[HSE06] Zr2PdPtCu2In2 in P-4m2: computed VBM–CBM gap = 0.0 eV
[HSE06] HgSnSe in P3m1: computed VBM–CBM gap = 0.0 eV